{"compound": "Pb7Tl2", "space_group": "P-31m", "method": "r2SCAN", "interband ε2 (0.5 eV)": 100, "interband ε2 (0.75 eV)": 45, "interband ε2 (1 eV)": 21, "interband ε2 (1.25 eV)": 19, "interband ε2 (1.5 eV)": 27, "interband ε2 (2 eV)": 26}
{"compound": "AsCsH2O4", "space_group": "Fdd2", "method": "r2SCAN", "mean Bader charge (Cs) [e]": 0.91, "mean Bader charge (H) [e]": 0.66, "mean Bader charge (As) [e]": 2.81, "mean Bader charge (O) [e]": -1.26}
{"compound": "Sr3AuSn3", "space_group": "C2/m", "method": "r2SCAN", "elastic constant (C44) [GPa]": 34.3, "elastic constant (C55) [GPa]": 24.8, "elastic constant (C66) [GPa]": 22.6, "elastic constant (C15) [GPa]": 7.5, "elastic constant (C25) [GPa]": 2.2, "elastic constant (C35) [GPa]": 3.9}
{"compound": "KGaBiH", "space_group": "P3m1", "method": "r2SCAN+rVV10 shifted to the HSE06 gap", "refractive index at 589 nm (across c)": 3.50, "refractive index at 589 nm (along c)": 2.67}